DFT results

W$_{3}$TaS$_{2}$Se$_{4}$Te$_{2}$ (P3m1), P3m1-ordered, unlike-pair fraction 4% by HSE06+D3(BJ) => density of states within about 0.4 eV of the Fermi level 0.193 states/eV per atom
Mo4CrSi3 (I4/mcm) by vdW-DF-C09 => density of states within about 0.4 eV of the Fermi level 0.702 states/eV per atom